Task: estimate the PBEsol result for La2FeCoO6 (space group P-1) (+1.5% uniaxial strain along [100]).
Answer: d_max from O to its first coordination shell 1.978 Å and mean lateral strain ε_lat -0.429 %

Q: What does PBEsol give for Sb3InO4Se2 (space group Amm2) (at 8 GPa)?
A: The d_max from O to its first coordination shell is 2.591 Å and the ΔV/V is -8.136 %.

Task: estimate the PBEsol result for YLuTa2O8 (space group P2) ((001) biaxial strain, ε = +3%).
Answer: d_max from O to its first coordination shell 2.009 Å and ε_zz (z normal to the (001) plane) -1.761 %

Q: What does PBE give for ordered Hf0.75Zr0.25O2 (space group Amm2) (+1% uniaxial strain parallel to [001])?
A: The d_max from O to its first coordination shell is 2.076 Å and the mean lateral strain ε_lat is -0.093 %.

Task: estimate the PBE result for HfTi2VO8 (space group Pmmm).
Answer: d_max from O to its first coordination shell 2.072 Å

Task: estimate the PBEsol result for TiSiO4 (space group Cmmm) (-1.5% biaxial strain in the (001) plane).
Answer: d_max from O to its first coordination shell 1.956 Å and ε_zz (z normal to the (001) plane) 0.933 %

Q: What does PBE give for MgZn7O8 (space group Pm) (-0.5% uniaxial strain along [001])?
A: The d_max from O to its first coordination shell is 2.011 Å and the mean lateral strain ε_lat is 0.173 %.

Q: What does PBE give for Ca2V2O5 (space group Pbam) (-1.2% uniaxial strain parallel to [100]) (remark: not the ground state)?
A: The d_max from O to its first coordination shell is 1.955 Å and the mean lateral strain ε_lat is 0.396 %.

Task: estimate the LDA result for tantalum(V) oxide (space group Cmmm) ((001) biaxial strain, ε = +1.6%).
Answer: d_max from O to its first coordination shell 2.214 Å and ε_zz (z normal to the (001) plane) -0.176 %

Q: What does PBEsol give for GeSiSb2O (space group Cc) (-1% uniaxial strain along [001])?
A: The d_max from O to its first coordination shell is 1.869 Å and the mean lateral strain ε_lat is -0.606 %.

Q: What does PBEsol give for AgCuO (space group Cmcm) ((100) biaxial strain, ε = +3%)?
A: The d_max from O to its first coordination shell is 1.828 Å and the ε_zz (z normal to the (100) plane) is -2.424 %.

Task: estimate the PBEsol result for TaNbO5 (space group Pmn21) ((001) biaxial strain, ε = -1.5%).
Answer: d_max from O to its first coordination shell 2.248 Å and ε_zz (z normal to the (001) plane) 1.283 %